DFT results

## the aqueous oxidation of the Si-Si bond of SiH2F-SiH3 (a cluster model of silicon) by H2O2, 3 further explicit waters, etchant at 1 mol/L, multistep oxidation
LC-ωPBE-D3(BJ)/SMD//B3LYP-D4 results
remark: this method missed its lab check
Gibbs energy of the reactant complex relative to the separated reactants (25 °C): 24.9 kJ/mol
Gibbs energy of the first transition state relative to the separated reactants (Si-O forms and 2 H transfers, 25 °C): 47.7 kJ/mol
Gibbs energy of the intermediate relative to the separated reactants (adduct, 25 °C): 38.6 kJ/mol
Gibbs energy of the second transition state relative to the separated reactants (2 Si-O bonds form, Si-Si breaks, O-O breaks and 2 H transfers, 25 °C): 111.6 kJ/mol
Gibbs energy of the product complex relative to the separated reactants (25 °C): -498.2 kJ/mol

## the aqueous cleavage of the Si-C bond of Si(CH3)2(OH)-CH3 (a cluster model of a low-k organosilicate) by F⁻, 3 further explicit waters, etchant at 1 mol/L, direct path with no adduct
DLPNO-CCSD(T)/CBS//B3LYP-D4 plus ωB97M-V/SMD solvation results
remark: this method missed its lab check
Gibbs energy of the reactant complex relative to the separated reactants (25 °C): 28.5 kJ/mol
Gibbs energy of the transition state relative to the separated reactants (Si-F forms, Si-C breaks and H transfer, 25 °C): 173.9 kJ/mol
Gibbs energy of the product complex relative to the separated reactants (25 °C): -62.9 kJ/mol

## cleavage of the Si-N bond in SiF₃-NHSiH₃ (Si3N4 cluster model) by aqueous F⁻ in the presence of NH₄⁺, with 3 extra water molecules treated explicitly, 1 mol L⁻¹ preassembled etchant, via an associative pathway
r2SCAN-D4/SMD//B3LYP-D4 results
remark: this method missed its lab check
Gibbs energy of the reactant complex relative to the separated reactants (25 °C): 13.5 kJ/mol
Gibbs energy of the first transition state relative to the separated reactants (Si-F forms, 25 °C): 14.5 kJ/mol
Gibbs energy of the first intermediate relative to the separated reactants (adduct, 25 °C): -34.3 kJ/mol
Gibbs energy of the second intermediate relative to the separated reactants (adduct, 25 °C): 0.3 kJ/mol
Gibbs energy of the third transition state relative to the separated reactants (H transfer, 25 °C): -6.4 kJ/mol
Gibbs energy of the third intermediate relative to the separated reactants (adduct, 25 °C): -31.5 kJ/mol

## aqueous oxidation of the Si-Si bond of Si(OH)3-SiH3 (a cluster model of silicon) by H2O2 with F⁻, nonconcerted oxidation, 3 additional explicit H₂O, 1 M preformed etchant complex
r2SCAN-D4/SMD//B3LYP-D4 results
remark: this method missed its lab check
Gibbs energy of the reactant complex relative to the separated reactants (25 °C): -3.2 kJ/mol
Gibbs energy of the first transition state relative to the separated reactants (Si-O forms and 2 H transfers, 25 °C): 45.0 kJ/mol
Gibbs energy of the intermediate relative to the separated reactants (adduct, 25 °C): 39.9 kJ/mol
Gibbs energy of the second transition state relative to the separated reactants (Si-O forms, Si-Si breaks, O-O breaks and H transfer, 25 °C): 38.4 kJ/mol
Gibbs energy of the product complex relative to the separated reactants (25 °C): -541.4 kJ/mol